According to transition-state theory on rev-vdW-DF2//r2SCAN+rVV10 (no better than guessing on published processes), the initial uptake of MoO2Cl2 after the inhibitor butylphosphonic acid (100 Pa; a full layer wherever it stays) on pair of bare Cu(111) and, as its reference, amorphous HfO2 with 6.7 OH/nm² (p_precursor = 10 Pa) (remark: this method missed its lab check on sticking probabilities; first steps on ideal surfaces, not a film's selectivity; one patch of a glass that a learned potential made; this approach missed its lab check on selectivity; uptake on Cu(111) is rough; uptake on HfO2 is rough) has a log10(R_Cu(111)/R_HfO2) for uptake at 250 °C of -10.3.